Simulation summary

Within DFT (r2SCAN), ScCuZn3 [P2_1/m, No. 11] is found to have a nearest neighbours (Cu–Zn) of 2.41 Å and a nearest neighbours (Sc–Cu) of 2.69 Å.

Within r2SCAN+U+rVV10, Tl6Mn3Br14 [P1] is found to have a nearest neighbours (Mn–Br) of 2.47 Å and a nearest neighbours (Tl–Br) of 2.70 Å.

Within DFT (r2SCAN), V2MoPd [P4/mmm, No. 123] is found to have a nearest neighbours (V–Mo) of 2.60 Å and a nearest neighbours (V–Pd) of 2.71 Å.

Within DFT (r2SCAN), NbRh4Al5 [P4/mmm, No. 123] is found to have a nearest neighbours (Rh–Al) of 2.57 Å and a nearest neighbours (Nb–Al) of 2.86 Å.

CsPd2Hg [R-3m, No. 166] was studied in DFT (r2SCAN), where its nearest neighbours (Pd–Hg) equals 2.73 Å and its nearest neighbours (Cs–Pd) equals 3.27 Å.

Within DFT (r2SCAN), HfNb2Zn6 [R-3m, No. 166] is found to have a nearest neighbours (Zn–Zn) of 2.44 Å, a nearest neighbours (Nb–Zn) of 2.85 Å and a nearest neighbours (Hf–Zn) of 2.87 Å.

Within DFT (r2SCAN), TmCo12B6 [R-3m] is found to have a nearest neighbours (Co–B) of 2.00 Å and a nearest neighbours (Tm–B) of 2.98 Å.

Within r2SCAN+U, RbCr3F9 [P6/mmm, No. 191] is found to have a nearest neighbours (Cr–F) of 1.95 Å and a nearest neighbours (Rb–F) of 3.26 Å.

Within r2SCAN+rVV10, TaV3Se8 [R-3m, No. 166] is found to have a nearest neighbours (V–Se) of 2.51 Å and a nearest neighbours (Ta–Se) of 2.56 Å.

Within DFT (r2SCAN), kuznetsovite (Hg3(AsO4)Cl) is found to have a nearest neighbours (As–O) of 1.67 Å, a nearest neighbours (Hg–O) of 2.23 Å and a nearest neighbours (Hg–Cl) of 2.87 Å.

Within r2SCAN+rVV10, C10H20I2N2O2Si2 [P2_1/c, No. 14] is found to have a nearest neighbours (H–C) of 1.09 Å, a nearest neighbours (C–O) of 1.28 Å, a nearest neighbours (N–C) of 1.31 Å, a nearest neighbours (Si–C) of 1.86 Å and a nearest neighbours (H–I) of 2.95 Å.

Within DFT (r2SCAN), GdY2Mg3Ru2Pt [Amm2, No. 38] is found to have a nearest neighbours (Mg–Pt) of 2.69 Å, a nearest neighbours (Mg–Ru) of 2.80 Å, a nearest neighbours (Gd–Ru) of 2.97 Å and a nearest neighbours (Y–Ru) of 2.98 Å.

Within r2SCAN+rVV10, LaSiBi [Cmcm, No. 63] is found to have a nearest neighbours (Si–Si) of 2.41 Å, a nearest neighbours (Si–Bi) of 2.67 Å and a nearest neighbours (La–Si) of 3.17 Å.

MnGeOS [Pbca, No. 61] was studied in DFT (r2SCAN), where its nearest neighbours (Ge–O) equals 1.90 Å, its nearest neighbours (Mn–O) equals 2.15 Å and its nearest neighbours (Ge–S) equals 2.36 Å.

Within r2SCAN+rVV10, ordered Cs0.5Li0.5PrS2 [Cmcm, No. 63] is found to have a nearest neighbours (Li–S) of 2.41 Å, a nearest neighbours (Pr–S) of 2.83 Å and a nearest neighbours (Cs–S) of 3.46 Å.

ordered Rb0.375K0.5Na0.125Cl [R-3m, No. 166] was studied in r2SCAN+rVV10, where its nearest neighbours (Na–Cl) equals 3.03 Å, its nearest neighbours (K–Cl) equals 3.09 Å and its nearest neighbours (Rb–Cl) equals 3.21 Å.

Within DFT (r2SCAN), LaNiPtGa2 [P4/nmm, No. 129] is found to have a nearest neighbours (Ni–Ga) of 2.41 Å, a nearest neighbours (Pt–Ga) of 2.56 Å and a nearest neighbours (La–Ni) of 3.17 Å.

Tl5ScSe4 [C2/m, No. 12] was studied in r2SCAN+rVV10, where its nearest neighbours (Sc–Se) equals 2.74 Å and its nearest neighbours (Tl–Se) equals 2.90 Å.

Within r2SCAN+rVV10, Rb3YNp2Se6 [C2/m] is found to have a nearest neighbours (Y–Se) of 2.89 Å, a nearest neighbours (Np–Se) of 2.95 Å and a nearest neighbours (Rb–Se) of 3.41 Å.

Within DFT (r2SCAN), CaCu3O4 [Cmmm] is found to have a nearest neighbours (Cu–O) of 1.92 Å and a nearest neighbours (Ca–O) of 2.50 Å.

Within DFT (r2SCAN), Sc2AuAl [P4/mmm, No. 123] is found to have a nearest neighbours (Sc–Al) of 2.94 Å and a nearest neighbours (Sc–Au) of 2.94 Å.

Within DFT (r2SCAN), Hf3Rh2Pd [Cmmm, No. 65] is found to have a nearest neighbours (Hf–Rh) of 2.79 Å and a nearest neighbours (Hf–Pd) of 2.84 Å.

ordered W0.25Mo0.75Se0.5S1.5 [P-6m2, No. 187] was studied in r2SCAN+rVV10, where its nearest neighbours (Mo–S) equals 2.41 Å and its nearest neighbours (W–Se) equals 2.51 Å.

Within DFT (r2SCAN), Hg3CrO4S2 [P2_1/c, No. 14] is found to have a nearest neighbours (Cr–O) of 1.64 Å and a nearest neighbours (Hg–S) of 2.39 Å.